Simulation summary

Q: What does r2SCAN give for zirconium incorporated on the yttrium sublattice in YCuAsP in P4/nmm (1 of 8 replaced)?
A: The D(E) averaged from about 0.4 eV below to about 0.4 eV above EF is 0.166 states/eV per atom.

Task: estimate the WC result for Co₄Ti₃Al in Im-3m.
Answer: D(E) averaged from about 0.4 eV below to about 0.4 eV above EF 0.861 states/eV per atom, near-EF spin polarization 23.00 % and largest atomic spin magnetic moment 0.562 μ_B

Q: What does r2SCAN give for a neutral Li interstitial in NaLiGa8 in C2/m (30-atom cell)?
A: The D(E) averaged from about 0.4 eV below to about 0.4 eV above EF is 0.181 states/eV per atom.

Q: What does revTPSS give for Pt₃NiSi₄ in Cm?
A: The D(E) averaged from about 0.4 eV below to about 0.4 eV above EF is 0.248 states/eV per atom.

Q: What does PBE give for AgW in Pm-3m?
A: The D(E) averaged from about 0.4 eV below to about 0.4 eV above EF is 1.070 states/eV per atom.

Q: What does PBE+D3(BJ) give for neutral boron at an interstitial site in Ta₂Se in P4/nmm (supercell size: 24 atoms)?
A: The D(E) averaged from about 0.4 eV below to about 0.4 eV above EF is 0.551 states/eV per atom.

Task: estimate the PBE result for MnP-type NiSi.
Answer: D(E) averaged from about 0.4 eV below to about 0.4 eV above EF 0.266 states/eV per atom

Q: What does PBE give for HfGeSi in F222?
A: The D(E) averaged from about 0.4 eV below to about 0.4 eV above EF is 0.307 states/eV per atom.